DFT results

- orthorhombic Pt9RhLa2 [Cmmm]: r2SCAN meta-GGA interband ε2 at 3 eV 15, interband ε2 at 5 eV 7.7